## bare rutile SnO2(110), ordered monolayer of the carboxylic acid C13H23F3O2 (R-COOH → RCOO* + H*, R = 12,12,12-trifluorododecyl, H* on a surface anion), 2.33 molecules per nm², 1 per cell
r2SCAN+rVV10 on rev-vdW-DF2 geometries results
remark: not checked against measurements; sensitive to the slab's thickness
reaction energy per molecule (from the uncoated surface and the gas, negative if favourable): -3.86 eV

## V_S–O complex near the a-SiO2/1L-MoS2 interface, 1.5 Å from interface 1, on the MoS2 monolayer side
HSE06+D3(BJ) results
remark: one site in one model
net spin moment (charge state 0): 0.00 μB
length of the O atom's shortest bond, to Mo (charge state 0): 2.047 Å
intrinsic atomic orbital (IAO) charge of the O atom (charge state 0): -0.68 e

## GeSe2 with an amorphous structure, one CO molecule, at one supercell's bottleneck, with a closest C–Se contact of 3.03 Å and its centre 2.15 Å from the nearest atom of the empty host
PBE0-D3(BJ) on r2SCAN+rVV10 geometries results
remark: not checked against measurements; a learned potential made the glass
barrier to permeation (highest point of the easiest path through the glass, relative to the free gas): 0.32 eV
barrier to diffusion (highest point of the easiest path through the glass, relative to the lowest site): 0.62 eV

## a-Ga-Zn-O (cation ratio Ga:Zn = 1:5), O atom (bonded to 1 Ga and 2 Zn at 1.81 to 1.95 Å), quenched, defect-free, sample ID 6
LAK on r2SCAN geometries results
remark: such values missed their lab check; a learned potential made the glass
quadrupole coupling C_Q of ¹⁷O: 4.41 MHz

## H2O adsorbed on Ir(111) precovered with 1.9 (Cp) per nm², 1.61 nm² cell
rev-vdW-DF2 results
remark: the layer rearranges into a lower form than its reference
O-H bond length within the adsorbate: 0.98 Å

## O-vacancy defect in a-In-Ga-Mg-O of metal composition In:Ga:Mg = 1:1:1 (atomic), site-averaged, Fermi level at the conduction band minimum (n-type limit), ½O2 reference
HISS results
remark: a learned potential made the glass; not checked against measurements; at some sites another trap is over 1 eV lower
formation energy (charge 0): 4.09 eV

## CuAu-type As2GaIn, iridium dopant on a gallium site (Ir_Ga), ordered alloy, ground-state structure in each charge state
HSE results
remark: the spin is unsure; not checked against measurements
transition level above the valence band top at a hydrostatic volume change of -1.5% (+1/0): 0.369 eV
transition level above the valence band top at a hydrostatic volume change of +1.5% (+1/0): 0.382 eV
transition level above the valence band top at -2% biaxial strain in the (001) plane (+1/0): 0.369 eV
transition level above the valence band top at +2% biaxial strain in the (001) plane (+1/0): 0.351 eV
transition level above the valence band top at -1% strain under uniaxial stress along [100] of the tetragonal cell in the most favourable orientation (+1/0): 0.367 eV
transition level above the valence band top at +1% strain under uniaxial stress along [100] of the tetragonal cell in the most favourable orientation (+1/0): 0.372 eV

## surface reaction Al(Me-amd)(CH3)* ⟶ Al(CH3)* + Me-amd* on an Al-terminated Ni2Al3(10-11) slab, Me-amd: N,N'-dimethylacetamidinate
rev-vdW-DF2 results
remark: this method puts whole depositions too far uphill
reaction energy (each species adsorbed separately): 0.02 eV